We ran PBEsol on Zr3Cu2As2Te2 [R-3m] and found that its formation enthalpy is -0.70 eV per atom.